{"compound": "Zr3Ni2Si4", "space_group": "C2/m", "system": "neutral Si vacancy (3-fold site), 27-atom cell, from the pure elements", "method": "rMS-RPBEl", "remark": "doubtful: it includes the strain energy of another functional's geometry", "E_form [eV]": 2.24}
{"compound": "cubic perovskite SrFeO3", "space_group": "Pm-3m", "system": "Co substituting for Fe, 1 in 8", "method": "r²SCAN", "remark": "doubtful: the run may have ended in a false, metastable or unconverged electronic or spin state", "near-Fermi-level density of states (DOS, window half-width ≈ 0.4 eV) [states/eV per atom]": 0.208, "degree of spin polarisation around EF [%]": -22.72, "total spin moment ms of the cell [Bohr magnetons]": 27.94, "largest on-site spin moment [Bohr magnetons]": 3.319}
{"compound": "Lu2Ni2In", "space_group": "No. 127", "method": "GGA-PBEsol", "remark": "doubtful", "near-Fermi-level density of states (DOS, window half-width ≈ 0.2 eV) [states/eV per atom]": 0.634}
{"compound": "Na2AgPbCl6", "space_group": "R3", "system": "neutral Ag-on-Na antisite (site 2 of 2), 30-atom cell, from the pure elements", "method": "LDA", "remark": "doubtful: it includes the strain energy of another functional's geometry", "E_form [eV]": 3.06}
{"compound": "Rb2PdHg2Cl8", "space_group": "C2/m", "system": "neutral Pd-on-Hg antisite, 26-atom cell, from the pure elements", "method": "rMS-RPBEl", "remark": "doubtful: it includes the strain energy of another functional's geometry", "E_form [eV]": 0.80}
{"compound": "Hf2Zr3S7Se3", "space_group": "No. 8", "method": "rev-vdW-DF2", "remark": "doubtful", "conduction-band effective mass [m0]": 0.58}
{"compound": "Ti5GaSi2", "space_group": "No. 140", "system": "neutral v_Ti center (11-fold site), supercell size: 32 atoms", "method": "r²SCAN", "near-Fermi-level density of states (DOS, window half-width ≈ 0.4 eV) [states/eV per atom]": 1.032}
{"compound": "Cs2SiH6", "space_group": "No. 225", "system": "neutral v_Cs center, supercell size: 36 atoms", "method": "mBEEF", "calculated largest gap near EF [eV]": 3.135, "calculated energy gap between occupied and unoccupied states [eV]": 0.000}
{"compound": "MgCu2O4", "space_group": "Imma", "system": "N substituting for O (next to 2 Cu and 2 Mg), 6.25% N", "method": "GGA-PBEsol", "remark": "doubtful", "total spin moment ms of the cell [Bohr magnetons]": 2.497}
{"compound": "YPt2Cu2 (100) surface", "space_group": "No. 139", "system": "3.7 Å thick film", "method": "r²SCAN+SOC", "work function [eV]": 4.14}
{"compound": "ZrNb2WN4 (11-20) surface", "space_group": "No. 156", "system": "4.5 Å thick film", "method": "HSE", "near-Fermi-level density of states (DOS, window half-width ≈ 0.2 eV) [states/eV per atom]": 0.411}
{"compound": "Nb8NiPt3", "space_group": "No. 12", "method": "HSE", "near-Fermi-level density of states (DOS, window half-width ≈ 0.4 eV) [states/eV per atom]": 0.623, "mixing energy relative to Nb2Pt and Nb2Ni in the Fmmm structure [meV atom⁻¹]": -4.916}
{"compound": "TiMo5N6", "space_group": "No. 139", "method": "LDA", "calculated Eg [eV]": 0.00}
{"compound": "Hf2Zr2SnS10", "space_group": "No. 12", "system": "two-dimensional crystal, 1-layer", "method": "HISS", "calculated minimum direct band gap [eV]": 2.684, "orientationally averaged effective hole mass (harmonic average) [m0]": 0.469}
{"compound": "SrPt4As6", "space_group": "C2/c", "system": "Te substituting for As (site 1 of 3), 1 in 24", "method": "optB88-vdW", "remark": "doubtful: it includes the strain energy of another functional's geometry", "ΔE_sub [eV]": 0.62}
{"compound": "Cs2VF4", "space_group": "No. 139", "method": "HSE", "remark": "not the ground state", "volume [Å3/atom]": 19.6}